Crystal; Space group; Case; Method; Remark; Phononic thermal conductivity kph at 200 K [W/m-K]; Phononic thermal conductivity kph at 400 K [W/m-K]; Phononic thermal conductivity kph at 600 K [W/m-K]
rhombohedral IGZO; R3m, No. 160; sodium substitutional on indium, orientationally averaged, ordered configuration, 1×10²⁰ cm⁻³ defects in the -2 charge state, without scattering by free carriers; PBEsol (partly with r²SCAN force constants) + T-matrix and Boltzmann transport; "the same calculation in r2SCAN missed its lab check on dopants that give free carriers; the defect's scattering is probably a little low; the change in the bonds probably reaches beyond the atoms calculated; the real, disordered material conducts heat much less well"; 31.8; 14.4; 9.28